Simulation summary

Task: estimate the r2SCAN meta-GGA result for Mn_Si at the perfect screw dislocation in Si (Fd-3m, cubic) (Burgers vector 1/2⟨110⟩, line along ⟨110⟩, core structure: glide set, reconstructed with a double period, one defect per 15.4 Å of line) (remark: this method missed its lab check).
Answer: Eb to the dislocation (q = 0, Eb > 0 attractive) 1.38 eV

Q: What does r2SCAN meta-GGA give for N_As substitutional defect at a 30° Shockley partial with As core in As1 Ga1 (F-43m, cubic) (Burgers vector 1/6⟨112⟩, line along ⟨110⟩, glide plane (111), core structure: glide set, with its core atoms paired along the line, one defect per 16.0 Å of line) (remark: this method missed its lab check in Si; includes the potential of a charged line, which depends on the cell)?
A: The binding energy to the dislocation (positive = attractive) at a Fermi level 0.1 eV above the VBM is 0.63 eV and the binding energy to the dislocation (positive = attractive) at a Fermi level 0.65 eV above the VBM is 1.10 eV.

Task: estimate the HSE06 on r2SCAN geometries result for a vacant C site at the C-core 30° Shockley partial dislocation in C1 Si1 (F-43m, cubic) (Burgers vector 1/6⟨112⟩, line along ⟨110⟩, glide plane (111), core structure: glide set, with its core atoms paired along the line, one defect per 12.3 Å of line) (remark: the same calculation in r2SCAN missed its lab check in Si).
Answer: dislocation binding energy with the Fermi level at the middle of the band gap, positive if attractive, defect charge +2 in the bulk and +1 at the dislocation core 2.37 eV, Eb to the dislocation (q = +1, Eb > 0 attractive) 3.01 eV and Eb to the dislocation (q = 0, Eb > 0 attractive) 3.56 eV

Task: estimate the HSE06 on r2SCAN geometries result for substitutional Sc on the Ga site at a pure-edge threading dislocation (b = a) in Ga1 N1 (P6_3mc, hexagonal) (Burgers vector 1/3⟨11-20⟩, line along [0001], glide plane (1-100), core structure: 5/7 ring, one defect per 10.4 Å of line) (remark: the same calculation in r2SCAN missed its lab check in Si).
Answer: Eb to the dislocation (q = 0, Eb > 0 attractive) 0.99 eV

Q: What does dielectric-dependent r2SCAN hybrid on r2SCAN geometries give for Fe_B substitutional defect at a 90° Shockley partial with B core in As1 B1 (F-43m, cubic) (Burgers vector 1/6⟨112⟩, line along ⟨110⟩, glide plane (111), core structure: glide set, with the double-period reconstruction, one defect per 13.5 Å of line) (remark: the same calculation in r2SCAN missed its lab check in Si)?
A: The dislocation binding energy with the Fermi level at the middle of the band gap, positive if attractive, defect charge -1 in the bulk and 0 at the dislocation core is 1.28 eV.

Task: estimate the HSE06 on r2SCAN geometries result for Ni_In at the P core of the 90° Shockley partial dislocation in In1 P1 (F-43m, cubic) (Burgers vector 1/6⟨112⟩, line along ⟨110⟩, glide plane (111), core structure: glide set, with the double-period reconstruction, one defect per 16.7 Å of line) (remark: the same calculation in r2SCAN missed its lab check in Si; includes the potential of a charged line, which depends on the cell).
Answer: binding energy to the dislocation (positive = attractive) at a Fermi level 0.55 eV above the VBM 0.71 eV and binding energy to the dislocation (positive = attractive) at a Fermi level 1.35 eV above the VBM 0.93 eV

Task: estimate the dielectric-dependent r2SCAN hybrid on r2SCAN geometries result for S on Ge's site at the Lomer edge dislocation in Ge (Fd-3m) (Burgers vector 1/2⟨110⟩, line along ⟨110⟩, glide plane (001), core structure: 5/7 ring, one defect per 16.1 Å of line) (remark: the same calculation in r2SCAN missed its lab check in Si; may be much too strong, as the cell's other dislocations add to the shear; an electronic state is unsure; the crystal between the cell's cores is strongly sheared).
Answer: Eb to the dislocation (q = +2, Eb > 0 attractive) 1.03 eV

Q: What does r2SCAN meta-GGA give for Ge on C's site at the perfect 60° dislocation in C (Fd-3m) (Burgers vector 1/2⟨110⟩, line along ⟨110⟩, glide plane (111), core structure: glide set, with a 5/7 ring and its core atoms paired along the line, one defect per 10.1 Å of line) (remark: this method missed its lab check in Si)?
A: The binding energy to the dislocation (positive = attractive) at a Fermi level 0.06 eV above the VBM is 4.94 eV and the binding energy to the dislocation (positive = attractive) at a Fermi level 3.38 eV above the VBM is 5.46 eV.